Relaxed structures from a DFT study of these cases:
- an O vacancy with added F near the interface of amorphous ZrO2 on amorphous Al2O3
- an O vacancy near the interface of amorphous ZrO2 on amorphous Al2O3

They can include metastable forms and reference structures, such as a clean host or a free molecule. Learned potentials proposed many of the starting structures, and made any amorphous part.

A periodic cell (Al52FO157Zr40, charge +1), relaxed in r2SCAN:
250
Lattice="11 0 0 0 11 0 0 0 23.5601" pbc="T T T"
O 0.668 4.504 0.142
Al 3.268 7.123 0.077
Zr 10.987 6.55 0.167
Zr 4.583 2.257 0.429
Zr 1.069 9.459 0.365
O 9.568 3.096 0.524
O 3.706 5.399 0.548
O 7.019 7.213 0.546
O 2.275 0.141 0.567
Zr 8.083 1.793 0.808
O 10.036 8.275 1.04
Zr 7.987 8.884 1.044
Zr 4.438 9.982 1.045
O 1.588 7.55 1.313
O 4.332 7.763 1.427
O 8.544 10.925 1.409
O 7.414 4.958 1.598
O 0.81 1.929 1.658
O 6.27 9.794 1.749
Zr 5.346 5.785 1.873
O 4.307 1.06 1.994
O 4.973 3.659 2.018
O 10.189 5.848 2.117
Zr 10.976 3.786 2.153
O 0.713 9.825 2.372
O 6.938 1.612 2.593
O 3.297 9.852 2.733
Zr 2.047 0.584 2.757
Zr 10.638 8.053 3.028
O 1.611 4.292 3.053
O 8.484 8.932 3.109
Zr 2.966 7.909 3.272
Zr 8.291 5.345 3.394
O 3.931 6.124 3.376
O 6.639 6.693 3.386
Zr 7.428 10.773 3.403
Zr 5.169 2.362 3.591
O 9.487 3.593 3.584
O 1.24 7.048 3.949
O 3.29 1.562 4.125
O 9.052 0.718 4.199
O 6.944 3.915 4.21
O 9.406 6.965 4.389
O 6.063 9.587 4.44
O 0.951 0.757 4.452
Zr 2.661 4.953 4.577
O 4.402 3.88 4.712
Zr 7.473 7.951 4.88
O 10.918 8.971 4.93
Zr 8.357 2.492 5.023
O 6.475 1.466 5.194
O 3.454 8.352 5.201
Zr 10.398 10.819 5.523
O 1.786 3.399 5.664
O 7.57 5.973 5.681
O 8.491 9.648 5.693
Zr 5.871 4.742 5.946
Zr 2.324 1.412 5.96
Zr 10.95 7.164 6.021
Zr 4.81 9.52 6.106
O 1.641 5.904 6.157
O 10.023 1.937 6.28
O 10.238 5.189 6.309
O 4.133 0.479 6.386
O 4.214 5.906 6.401
O 7.714 3.484 6.715
O 6.501 8.322 6.651
O 1.296 10.845 6.737
O 4.93 3.33 7.22
Zr 0.772 4.161 7.249
O 1.134 8.115 7.409
Zr 5.843 1.5 7.468
Zr 8.528 5.272 7.524
Zr 2.965 6.959 7.519
O 9.394 7.367 7.648
Zr 7.855 9.655 7.633
O 9.971 10.436 7.596
O 7.837 0.797 7.727
O 1.583 2.315 7.934
O 3.781 8.785 7.891
O 5.869 10.391 7.871
O 6.465 5.427 7.951
Zr 9.623 1.581 8.266
O 10.053 3.732 8.433
Zr 0.827 9.897 8.439
O 1.489 5.633 8.585
Zr 5.188 4.353 9.02
O 4.308 1.166 9.053
O 6.362 2.631 9.217
O 3.94 6.26 9.449
Zr 4.41 10.06 9.437
O 2.349 10.683 9.526
O 0.017 0.66 9.569
O 3.291 3.704 9.621
O 8.674 5.618 9.553
O 8.499 9.296 9.579
Zr 2.295 1.781 9.797
Zr 9.596 7.443 9.884
O 5.844 8.48 9.982
O 9.014 2.157 10.141
O 0.419 8.536 10.123
Zr 2.21 5.221 10.391
O 1.007 3.583 10.617
Zr 9.615 4.054 10.613
O 5.881 10.914 10.73
Zr 5.608 1.882 10.96
O 3.336 8.849 10.964
O 5.498 4.147 11.086
O 10.774 5.955 11.076
Zr 4.748 7.353 11.182
Zr 7.329 9.559 11.32
Zr 10.188 0.887 11.48
O 3.691 1.722 11.473
O 8.562 7.718 11.532
O 1.308 1.361 11.798
O 8.237 0.346 11.917
Zr 1.478 8.938 11.872
O 3.087 6.211 12.019
O 8.245 4.388 12.079
O 6.354 6.535 12.232
O 10.252 2.787 12.265
Al 6.552 4.77 12.291
Al 0.97 3.132 12.377
F 5.43 8.941 12.443
O 10.912 10.091 12.352
Al 2.771 1.205 12.924
O 6.447 2.1 12.853
Al 10.812 6.158 12.855
O 1.028 7.434 13.134
O 0.841 4.758 13.2
Al 7.77 7.289 13.151
O 7.698 9.089 13.313
O 2.123 10.426 13.43
Al 8.091 1.332 13.49
O 2.261 2.841 13.595
O 9.191 6.169 13.675
O 4.254 0.606 13.786
O 9.833 0.783 13.835
Al 2.73 6.559 13.794
O 6.635 4.572 14.053
O 3.46 8.168 14.121
Al 0.282 10.696 14.119
Al 8.411 4.518 14.206
Al 5.62 1.528 14.333
Al 3.662 9.982 14.439
O 8.63 2.795 14.452
O 4.404 5.84 14.495
O 7.016 0.453 14.675
Al 6.961 9.663 14.811
Al 1.546 4.056 14.864
O 6.839 7.278 14.873
O 0.85 1.169 15.121
Al 10.21 2.12 15.098
Al 4.936 7.529 15.082
O 5.259 9.402 15.241
Al 5.377 4.589 15.277
O 1.994 5.791 15.263
O 10.765 9.639 15.419
O 10.821 3.834 15.463
O 5.208 2.767 15.555
O 8.42 5.171 15.983
O 8.173 9.181 16
O 3.141 10.803 15.962
Al 8.169 7.338 16.137
Al 2.193 1.321 16.244
O 2.386 3.166 16.194
O 9.942 7.077 16.389
O 9.62 1.228 16.512
Al 10.221 5.186 16.614
Al 9.285 10.431 16.621
O 4.302 7.287 16.745
Al 0.021 8.45 16.701
O 5.796 4.861 17.038
Al 2.268 6.257 16.992
Al 5.494 2.404 17.346
O 1.602 7.92 17.347
Al 4.248 10.38 17.316
O 7.23 2.864 17.543
Al 7.591 4.682 17.512
O 0.702 5.507 17.523
O 5.324 0.721 17.61
O 7.288 7.098 17.669
Al 8.509 1.694 17.771
O 10.339 9.693 17.846
O 8.008 0.024 17.858
Al 5.543 7.594 17.946
O 2.476 1.515 17.955
Al 2.514 3.37 17.983
O 9.564 4.39 18.131
O 3.154 5.168 18.095
O 5.454 9.319 18.134
O 2.874 10.078 18.439
O 4.37 3.151 18.592
Al 4.862 4.965 18.642
Al 6.773 10.293 18.841
Al 2.056 8.642 18.907
O 1.12 3.531 19.12
Al 0.12 5.033 19.198
O 7.557 5.111 19.259
O 5.252 6.585 19.337
O 9.11 2.074 19.352
Al 2.594 0.511 19.504
Al 7.926 6.972 19.454
Al 10.634 10.375 19.454
O 7.538 8.867 19.644
O 9.652 6.896 19.666
O 0.776 0.65 19.759
Al 8.767 3.852 19.791
O 0.627 8.99 19.886
O 1.061 6.244 20.165
O 3 7.913 20.171
O 6.625 0.427 20.285
Al 0.901 2.328 20.401
O 2.663 2.013 20.5
O 5.273 4.44 20.458
Al 3.904 3.216 20.6
Al 10.933 7.547 20.615
O 9.374 10.773 20.586
Al 8.197 1.274 20.715
O 10.225 4.235 20.743
O 3.676 10.639 20.779
Al 2.63 6.309 21.01
O 7.775 3.044 21.057
Al 5.658 6.09 21.176
O 7.194 6.984 21.169
O 2.908 4.53 21.351
Al 7.172 8.729 21.362
Al 3.9 8.877 21.395
Al 5.209 0.291 21.458
O 4.995 2.23 21.61
O 5.589 9.374 21.715
Al 6.315 3.467 21.845
O 4.268 6.954 21.944
O 0.369 2.402 22.112
O 0.01 8.061 22.317
Al 9.45 10.621 22.337
O 8.39 1.01 22.492
Al 10.284 3.851 22.556
O 6.324 5.077 22.592
O 8.322 9.281 22.588
O 1.902 6.357 22.676
O 9.354 5.498 22.942
Al 2.433 4.544 23.125
O 3.052 8.914 23.055
O 10.995 10.949 23.075
O 5.054 0.359 23.238
O 2.7 2.772 23.443
Al 1.213 1.523 23.485
O 6.528 2.714 23.509
Al 7.691 5.688 23.525

A periodic cell (Al52FO157Zr40, charge +1), relaxed in r2SCAN:
250
Lattice="11 0 0 0 11 0 0 0 23.5601" pbc="T T T"
O 0.68 4.505 0.141
Al 3.267 7.126 0.094
Zr 10.994 6.551 0.164
Zr 4.598 2.249 0.419
Zr 1.077 9.459 0.366
O 9.582 3.09 0.531
O 7.025 7.226 0.539
O 2.29 0.132 0.568
O 3.709 5.398 0.555
Zr 8.1 1.777 0.818
O 10.042 8.273 1.037
Zr 7.991 8.905 1.056
Zr 4.45 9.974 1.066
O 1.595 7.552 1.319
O 4.339 7.756 1.444
O 8.571 10.911 1.393
O 7.431 4.964 1.581
O 0.835 1.925 1.652
O 6.275 9.804 1.787
Zr 5.359 5.765 1.86
O 4.286 1.052 1.989
O 4.99 3.638 2.007
Zr 0.005 3.777 2.146
O 10.206 5.84 2.111
O 0.713 9.843 2.37
O 6.933 1.565 2.573
Zr 2.071 0.577 2.755
O 3.304 9.829 2.764
Zr 10.652 8.063 3.018
O 1.632 4.263 3.081
O 8.483 8.918 3.111
Zr 3.001 7.89 3.316
Zr 8.324 5.333 3.365
O 3.952 6.101 3.383
O 6.648 6.669 3.385
Zr 7.435 10.755 3.483
Zr 5.198 2.312 3.572
O 9.517 3.594 3.572
O 1.252 7.084 3.949
O 9.108 0.746 4.124
O 3.35 1.48 4.165
O 6.979 3.886 4.182
O 0.974 0.79 4.439
O 9.418 6.95 4.373
O 6.03 9.52 4.462
Zr 2.722 4.896 4.59
O 4.453 3.833 4.683
Zr 7.475 7.924 4.857
O 10.887 8.963 4.929
Zr 8.392 2.481 5.003
O 6.542 1.378 5.142
O 3.477 8.26 5.304
Zr 10.419 10.833 5.474
O 8.436 9.735 5.603
O 1.864 3.354 5.713
O 7.585 5.964 5.675
Zr 5.928 4.686 5.91
Zr 2.354 1.359 5.975
Zr 10.963 7.136 5.994
O 1.648 5.866 6.112
Zr 4.84 9.466 6.186
O 10.032 1.933 6.263
O 10.251 5.161 6.294
O 4.223 5.796 6.389
O 4.173 0.42 6.458
O 7.746 3.489 6.686
O 6.566 8.305 6.676
O 1.294 10.807 6.691
O 4.974 3.22 7.149
Zr 0.78 4.145 7.239
Zr 2.983 6.949 7.44
O 1.173 8.098 7.356
Zr 5.85 1.414 7.524
Zr 8.547 5.275 7.527
O 9.965 10.434 7.532
O 9.445 7.361 7.627
Zr 7.899 9.67 7.58
O 7.851 0.799 7.726
O 6.475 5.381 7.931
O 1.484 2.249 7.957
O 3.88 8.699 7.952
O 5.897 10.324 8.009
Zr 9.664 1.578 8.259
O 10.053 3.743 8.429
Zr 0.788 9.839 8.411
O 1.459 5.659 8.55
Zr 5.148 4.286 8.916
O 4.29 1.118 9.163
O 6.341 2.59 9.229
O 3.98 6.135 9.316
O 2.33 10.621 9.392
O 3.217 3.698 9.453
O 8.526 9.262 9.517
O 10.975 0.583 9.565
O 8.69 5.641 9.562
Zr 4.363 9.971 9.597
Zr 2.316 1.753 9.774
Zr 9.64 7.447 9.915
O 9.029 2.153 10.124
O 0.409 8.562 10.13
Zr 2.151 5.188 10.346
O 5.83 8.518 10.318
O 0.997 3.566 10.611
Zr 9.626 4.04 10.611
O 3.26 8.37 10.734
O 5.858 10.938 10.847
Zr 5.559 1.909 10.974
O 5.515 4.322 10.981
Zr 4.734 6.99 11.009
O 10.802 5.95 11.065
Zr 7.406 9.635 11.219
Zr 10.225 0.864 11.481
O 3.68 2.1 11.515
O 8.637 7.835 11.607
F 3.32 10.581 11.643
O 1.347 1.332 11.733
O 8.265 0.367 11.94
Zr 1.619 9.067 11.867
O 3.167 5.986 12.018
O 8.268 4.393 12.078
O 6.353 6.525 12.234
O 10.273 2.765 12.25
Al 6.573 4.752 12.283
Al 0.992 3.109 12.38
O 10.936 10.095 12.353
Al 2.828 1.14 12.815
O 6.452 2.185 12.835
Al 10.863 6.196 12.843
O 1.156 7.446 13.026
Al 7.709 7.323 13.124
O 0.845 4.752 13.189
O 7.146 9.08 13.168
Al 8.116 1.393 13.483
O 2.19 2.748 13.639
O 2.031 10.417 13.63
O 9.21 6.219 13.654
Al 2.79 6.554 13.737
O 4.276 0.61 13.771
O 9.842 0.799 13.85
O 3.601 8.2 13.945
O 6.655 4.59 14.049
Al 8.438 4.563 14.198
Al 0.282 10.715 14.18
Al 5.612 1.584 14.306
O 8.654 2.837 14.442
O 4.423 5.86 14.504
Al 3.634 10.024 14.483
O 7.01 0.513 14.646
Al 6.884 9.745 14.79
Al 1.547 4.062 14.853
O 6.844 7.261 14.866
Al 10.209 2.139 15.132
Al 4.964 7.541 15.067
O 0.789 1.173 15.247
O 2.009 5.826 15.226
Al 5.4 4.616 15.277
O 5.225 9.435 15.302
O 10.726 9.632 15.438
O 5.204 2.8 15.547
O 10.825 3.862 15.472
O 8.167 9.208 15.868
O 8.429 5.195 15.98
O 3.161 10.86 15.993
Al 8.168 7.355 16.118
O 2.397 3.206 16.2
Al 2.193 1.361 16.259
O 9.935 7.097 16.403
O 9.544 1.23 16.499
Al 10.228 5.205 16.617
Al 9.272 10.427 16.593
O 4.301 7.321 16.725
Al 0.015 8.462 16.726
O 5.812 4.893 17.035
Al 2.277 6.276 16.968
Al 5.477 2.423 17.338
O 1.609 7.942 17.342
Al 4.263 10.402 17.329
O 7.214 2.872 17.53
Al 7.604 4.675 17.499
O 0.713 5.531 17.518
O 5.326 0.747 17.616
O 7.294 7.158 17.661
Al 8.451 1.662 17.77
O 7.977 10.983 17.841
Al 5.54 7.613 17.94
O 10.308 9.703 17.852
O 2.489 1.553 17.97
Al 2.522 3.406 17.985
O 9.576 4.4 18.129
O 3.169 5.202 18.084
O 5.448 9.333 18.169
O 2.878 10.098 18.443
O 4.376 3.18 18.593
Al 4.876 4.985 18.64
Al 2.066 8.658 18.908
Al 6.783 10.273 18.879
O 1.136 3.56 19.127
Al 0.123 5.054 19.197
O 7.563 5.121 19.238
O 9.077 2.069 19.332
O 5.266 6.601 19.335
Al 7.931 6.977 19.448
Al 10.636 10.395 19.45
Al 2.599 0.531 19.506
O 9.661 6.891 19.664
O 7.555 8.859 19.672
O 0.779 0.672 19.754
Al 8.773 3.853 19.78
O 0.627 9.003 19.874
O 1.065 6.255 20.172
O 3.003 7.924 20.175
O 6.633 0.43 20.296
Al 0.912 2.351 20.402
O 2.671 2.025 20.511
O 5.289 4.448 20.46
Al 3.917 3.226 20.6
Al 10.938 7.56 20.611
O 9.381 10.786 20.588
Al 8.202 1.282 20.723
O 10.233 4.223 20.737
O 3.68 10.646 20.789
Al 2.635 6.319 21.014
O 7.788 3.059 21.063
Al 5.659 6.093 21.183
O 7.207 6.966 21.179
O 2.921 4.54 21.35
Al 7.182 8.711 21.387
Al 3.906 8.881 21.402
Al 5.217 0.288 21.466
O 5.005 2.235 21.616
O 5.598 9.369 21.714
Al 6.328 3.47 21.855
O 4.271 6.957 21.947
O 0.381 2.407 22.114
O 0.022 8.067 22.315
Al 9.46 10.624 22.34
O 8.402 1.014 22.495
Al 10.287 3.846 22.558
O 6.314 5.078 22.609
O 8.335 9.281 22.592
O 1.908 6.36 22.681
O 9.363 5.497 22.936
Al 2.443 4.544 23.121
O 3.065 8.912 23.066
O 0.013 10.952 23.065
O 5.069 0.346 23.247
O 2.715 2.771 23.436
Al 1.228 1.517 23.479
O 6.545 2.705 23.51
Al 7.698 5.707 23.509

A periodic cell (Al52FO157Zr40, charge +3), relaxed in r2SCAN:
250
Lattice="11 0 0 0 11 0 0 0 23.5601" pbc="T T T"
O 0.709 4.494 0.137
Al 3.283 7.123 0.078
Zr 0.027 6.542 0.157
Zr 4.612 2.236 0.416
Zr 1.111 9.451 0.378
O 9.607 3.082 0.515
O 3.737 5.396 0.537
O 7.085 7.222 0.505
O 2.314 0.133 0.584
Zr 8.122 1.789 0.81
Zr 4.477 9.973 1.037
O 10.11 8.275 1.052
Zr 8.048 8.873 1.057
O 1.681 7.537 1.259
O 4.381 7.764 1.407
O 8.588 10.925 1.429
O 7.446 4.949 1.575
O 0.852 1.918 1.67
O 6.32 9.796 1.737
Zr 5.357 5.77 1.863
O 4.359 1.059 1.993
O 5.005 3.656 1.99
O 10.215 5.848 2.111
Zr 0.013 3.779 2.155
O 0.785 9.78 2.404
O 6.987 1.627 2.603
O 3.36 9.865 2.729
Zr 2.087 0.573 2.772
O 1.629 4.301 3.063
Zr 10.662 8.026 3.06
O 8.518 8.92 3.113
Zr 2.991 7.914 3.221
Zr 8.311 5.326 3.362
O 3.959 6.13 3.363
O 6.679 6.684 3.366
Zr 7.451 10.777 3.388
Zr 5.184 2.38 3.582
O 9.503 3.574 3.571
O 1.285 7.02 3.876
O 3.302 1.592 4.124
O 6.962 3.935 4.224
O 9.059 0.693 4.263
O 9.402 6.939 4.408
O 0.996 0.729 4.494
O 6.104 9.589 4.452
Zr 2.645 5.015 4.591
O 4.404 3.914 4.675
Zr 7.473 7.932 4.872
Zr 8.372 2.499 5.031
O 10.954 8.941 4.966
O 6.469 1.476 5.177
O 3.453 8.36 5.153
Zr 10.442 10.815 5.549
O 1.821 3.422 5.666
O 8.565 9.56 5.692
O 7.502 5.998 5.753
Zr 2.35 1.435 5.988
Zr 5.822 4.752 5.966
Zr 10.839 7.154 6.113
Zr 4.784 9.461 6.104
O 1.559 5.943 6.159
O 4.17 0.434 6.277
O 10.061 1.982 6.29
O 10.154 5.168 6.313
O 4.137 5.902 6.423
O 7.672 3.445 6.725
O 6.492 8.342 6.659
O 1.337 10.879 6.823
O 4.836 3.255 7.168
Zr 0.72 4.149 7.216
Zr 5.816 1.461 7.356
O 1.09 8.108 7.468
O 7.835 0.805 7.619
Zr 8.459 5.235 7.57
Zr 2.878 6.926 7.607
Zr 7.835 9.699 7.584
O 9.967 10.451 7.616
O 9.369 7.318 7.694
O 1.521 2.354 7.94
O 3.756 8.77 7.929
O 5.826 10.406 7.916
O 6.39 5.295 7.988
Zr 9.609 1.612 8.26
O 9.989 3.753 8.453
Zr 0.795 9.871 8.484
O 1.518 5.53 8.554
O 3.939 1.047 8.843
Zr 5.061 4.196 9.008
O 6.166 2.417 9.21
O 4.075 6.076 9.417
Zr 4.338 10.109 9.429
O 8.357 9.284 9.511
O 0.058 0.745 9.559
O 8.569 5.601 9.605
Zr 2.222 1.807 9.8
O 3.167 3.685 9.783
Zr 9.456 7.459 9.93
O 2.257 10.38 9.915
O 8.952 2.156 10.136
O 0.07 8.724 10.091
O 5.689 8.543 10.204
O 2.382 7.511 10.419
Zr 2.074 5.37 10.483
Zr 9.592 4.065 10.629
O 0.806 3.732 10.66
O 5.787 10.969 10.689
Zr 5.633 1.915 11.121
O 5.574 4.072 11.059
O 10.669 6.084 11.102
Zr 4.517 7.188 11.055
Zr 7.267 9.653 11.215
Zr 10.164 0.884 11.482
O 3.705 1.634 11.456
O 8.436 7.875 11.615
Zr 1.492 9 11.64
F 3.737 9.173 11.665
O 1.274 1.452 11.787
O 8.178 0.369 11.95
O 8.238 4.463 12.159
O 3.242 5.915 12.217
O 6.173 6.556 12.2
O 10.165 2.756 12.29
Al 6.517 4.817 12.285
O 10.887 10.103 12.325
Al 0.875 3.196 12.389
Al 2.731 1.25 12.919
Al 10.76 6.295 12.886
O 6.447 2.141 12.962
Al 7.542 7.363 13.13
O 1.119 7.477 13.054
O 0.676 4.806 13.237
O 6.921 9.111 13.174
O 2.09 10.462 13.384
Al 8.087 1.363 13.541
O 2.223 2.923 13.555
O 9.095 6.333 13.695
O 4.212 0.649 13.849
Al 2.722 6.609 13.805
O 9.797 0.765 13.861
O 6.606 4.644 14.052
Al 8.397 4.575 14.14
O 3.545 8.196 14.136
Al 0.292 10.693 14.074
Al 5.593 1.543 14.423
Al 3.551 10.015 14.44
O 8.634 2.846 14.475
O 7.004 0.481 14.731
O 4.373 5.878 14.664
Al 6.84 9.711 14.847
Al 1.53 4.088 14.854
O 6.761 7.32 14.908
O 0.847 1.206 15.069
Al 10.209 2.133 15.101
Al 4.908 7.556 15.178
Al 5.394 4.623 15.312
O 1.965 5.831 15.263
O 10.803 9.648 15.404
O 10.83 3.839 15.506
O 5.165 9.499 15.453
O 5.194 2.84 15.565
O 8.218 9.175 15.816
O 8.422 5.214 15.968
O 3.013 10.759 15.969
Al 8.197 7.311 16.078
Al 2.17 1.326 16.224
O 2.378 3.181 16.179
O 9.979 7.08 16.384
O 9.626 1.217 16.502
Al 9.309 10.415 16.537
Al 10.231 5.202 16.601
Al 0.049 8.46 16.689
O 4.303 7.352 16.846
Al 2.28 6.267 16.995
O 5.834 4.891 17.066
Al 4.347 10.285 17.159
Al 5.481 2.425 17.326
O 1.622 7.923 17.343
O 5.232 0.756 17.394
O 7.228 2.845 17.529
Al 7.615 4.645 17.482
O 0.71 5.517 17.543
Al 8.485 1.643 17.744
O 7.356 7.151 17.672
O 10.323 9.685 17.819
O 7.99 10.967 17.788
O 2.457 1.534 17.939
Al 2.522 3.388 17.964
Al 5.613 7.619 17.996
O 9.566 4.375 18.115
O 3.177 5.177 18.076
O 5.55 9.347 18.192
O 2.987 10.064 18.404
O 4.374 3.158 18.59
Al 4.881 4.978 18.639
Al 2.123 8.647 18.887
Al 6.915 10.2 18.909
O 1.136 3.557 19.119
Al 0.114 5.089 19.24
O 7.626 5.1 19.231
O 9.115 2.039 19.314
Al 2.645 0.507 19.449
O 5.31 6.579 19.356
Al 8.024 6.955 19.447
Al 10.665 10.37 19.418
O 9.763 6.789 19.645
O 0.821 0.64 19.718
O 7.702 8.82 19.699
Al 8.807 3.802 19.78
O 0.669 8.986 19.84
O 1.135 6.244 20.165
O 3.054 7.915 20.157
O 6.684 0.412 20.253
Al 0.924 2.316 20.386
O 5.347 4.425 20.433
O 2.696 2.014 20.459
Al 3.961 3.204 20.568
Al 0.009 7.546 20.607
O 9.43 10.778 20.576
Al 8.242 1.261 20.717
O 10.256 4.205 20.732
O 3.709 10.645 20.749
Al 2.697 6.306 21.005
O 7.818 3.027 21.053
Al 5.707 6.071 21.184
O 7.268 6.932 21.163
O 2.984 4.522 21.332
Al 5.266 0.279 21.427
Al 7.242 8.671 21.405
Al 3.952 8.859 21.389
O 5.043 2.206 21.572
O 5.65 9.361 21.643
Al 6.358 3.445 21.843
O 4.317 6.949 21.936
O 0.41 2.387 22.1
O 0.048 8.058 22.304
Al 9.504 10.614 22.33
O 8.427 0.99 22.492
Al 10.325 3.837 22.556
O 6.356 5.054 22.593
O 8.384 9.272 22.6
O 1.94 6.337 22.651
O 9.4 5.486 22.929
O 3.101 8.919 23.034
Al 2.473 4.534 23.108
O 0.04 10.945 23.082
O 5.073 0.333 23.205
O 2.735 2.758 23.421
Al 1.246 1.511 23.491
O 6.556 2.683 23.497
Al 7.733 5.68 23.506
